According to r2SCAN+U+rVV10, Mo3SCl7 in Cm has a hole density of states mass of 4.0 m_e, an effective density of valence states at 300 K of 2e+20 per cm³ and a distance to the next valence band of its spin of 0.04 eV.

According to r2SCAN+U+rVV10, VIBr in P2_1/m has a hole density of states mass of 11 m_e, an effective density of valence states at 300 K of 8.8e+20 per cm³ and a distance to the next valence band of its spin of 0.00 eV.

According to r2SCAN+rVV10, PtGeSe4 in C2/m has a hole density of states mass of 1.1 m_e, an effective density of valence states at 300 K of 2.8e+19 per cm³ and a distance to the next valence band of 0.45 eV.

At the r2SCAN+rVV10 level, NaTl2F3 in Immm shows a hole density of states mass of 1.9 m_e, an effective density of valence states at 300 K of 6.7e+19 per cm³ and a distance to the next valence band of 0.12 eV.

At the r2SCAN+rVV10 level, ErCl3 in C2/m shows a hole density of states mass of 3.2 m_e, an effective density of valence states at 300 K of 1.4e+20 per cm³ and a distance to the next valence band of 0.19 eV.

At the r2SCAN+rVV10 level, FeC6N2H4Br2 in Pmc2_1 shows a hole density of states mass of 13 m_e, an effective density of valence states at 300 K of 1.2e+21 per cm³ and a distance to the next valence band of its spin of 0.00 eV.

At the r2SCAN+rVV10 level, YPSe2S2 in P-1 shows a hole density of states mass of 2.2 m_e, an effective density of valence states at 300 K of 8.4e+19 per cm³ and a distance to the next valence band of 0.00 eV.

According to r2SCAN+rVV10, NH4LiPO3F in P2_1/c has a hole density of states mass of 18 m_e, an effective density of valence states at 300 K of 2e+21 per cm³ and a distance to the next valence band of 0.00 eV.

According to r2SCAN+rVV10, TaIrSe4 in Pmn2_1 has a hole density of states mass of 3.0 m_e, an effective density of valence states at 300 K of 1.3e+20 per cm³ and a distance to the next valence band of 0.00 eV.

At the r2SCAN+U+rVV10 level, Mg2NiCl6 in C2/m shows a hole density of states mass of 4.8 m_e, an effective density of valence states at 300 K of 2.6e+20 per cm³ and a distance to the next valence band of its spin of 0.05 eV.

At the r2SCAN+rVV10 level, LiAgThSe3 in Cmcm shows a hole density of states mass of 1.2 m_e, an effective density of valence states at 300 K of 3.3e+19 per cm³ and a distance to the next valence band of 0.14 eV.

At the r2SCAN+rVV10 level, SbSeS5 in P1 shows a hole density of states mass of 6.1 m_e, an effective density of valence states at 300 K of 3.8e+20 per cm³ and a distance to the next valence band of 0.07 eV.

According to r2SCAN+U+rVV10, Mg2CrBr6 in C2/m has a hole density of states mass of 7.2 m_e, an effective density of valence states at 300 K of 4.8e+20 per cm³ and a distance to the next valence band of its spin of 1.14 eV.

At the r2SCAN+rVV10 level, C10H6AgNO2 in C2/c shows a hole density of states mass of 14 m_e, an effective density of valence states at 300 K of 1.4e+21 per cm³ and a distance to the next valence band of 0.00 eV.

At the r2SCAN+rVV10 level, Mn2IrS6 in P-1 shows a hole density of states mass of 1.4 m_e, an effective density of valence states at 300 K of 4e+19 per cm³ and a distance to the next valence band of its spin of 0.07 eV.

At the r2SCAN+rVV10 level, GaTeI in Pmn2_1 shows a hole density of states mass of 1.6 m_e, an effective density of valence states at 300 K of 4.9e+19 per cm³ and a distance to the next valence band of 0.14 eV.

At the r2SCAN+rVV10 level, LiAsBr4 in C2/c shows a hole density of states mass of 2.0 m_e, an effective density of valence states at 300 K of 7.2e+19 per cm³ and a distance to the next valence band of 0.02 eV.

According to r2SCAN+rVV10, SnIr2S5 in P2/m has a hole density of states mass of 2.6 m_e, an effective density of valence states at 300 K of 1e+20 per cm³ and a distance to the next valence band of 0.02 eV.

At the r2SCAN+rVV10 level, Ca(NH3)(H5BN)2 in P2_1/c shows a hole density of states mass of 3.3 m_e, an effective density of valence states at 300 K of 1.5e+20 per cm³ and a distance to the next valence band of 0.00 eV.

At the r2SCAN+U+rVV10 level, CoClF2 in P-1 shows a hole density of states mass of 6.5 m_e, an effective density of valence states at 300 K of 4.2e+20 per cm³ and a distance to the next valence band of its spin of 0.45 eV.

According to r2SCAN+rVV10, Bi2N2Se3 in P-1 has a hole density of states mass of 1.4 m_e, an effective density of valence states at 300 K of 4e+19 per cm³ and a distance to the next valence band of 0.69 eV.

According to r2SCAN+rVV10, Ga2Br2Cl in P-1 has a hole density of states mass of 1.1 m_e, an effective density of valence states at 300 K of 2.7e+19 per cm³ and a distance to the next valence band of 0.74 eV.

According to r2SCAN+rVV10, KB5O7(OH)2·H2O in P2_1/c has a hole density of states mass of 11 m_e, an effective density of valence states at 300 K of 8.8e+20 per cm³ and a distance to the next valence band of 0.00 eV.

At the r2SCAN+rVV10 level, AsTeS2 in P1 shows a hole density of states mass of 1.7 m_e, an effective density of valence states at 300 K of 5.8e+19 per cm³ and a distance to the next valence band of 0.39 eV.